First-principles data

Crystal, Case, Functional, Remark, Result
hydroxylated (101) surface of α-cristobalite SiO2 with 4.9 single silanol groups nm⁻², "etch step (*O)SiF3 + HF(g) → *OH + SiF4(g) (HF breaking the last Si-O back bond; once the site has reacted with 2 HF), 1.63 nm² surface cell", HSE06-D3(BJ)//r²SCAN+rVV10, r2SCAN+rVV10 missed its lab check on barriers, activation barrier (from the adsorbed state) 1.41 eV; transition-state energy (relative to the separated reactants) 0.76 eV; reverse barrier (from the adsorbed products) 1.07 eV
Si(111) with one H on each top Si atom, "etch step Cl2(g) → Cl (on a further Si) + Cl (on a further Si), with the surface's Si-Si and Si-Si and Si-H parted (the first reaction of Cl2 near the Si-Si back bond of (*Si)2SiCl2; once the site has reacted with 1 HCl), 1.15 nm² surface cell", rev-vdW-DF2//r²SCAN+rVV10, r2SCAN+rVV10 missed its lab check on barriers; another bond may react more easily, activation barrier (from the adsorbed state) 0.54 eV; transition-state energy (relative to the separated reactants) 0.27 eV; reverse barrier 1.24 eV; overall barrier (largest rise from any state to a later one) 0.54 eV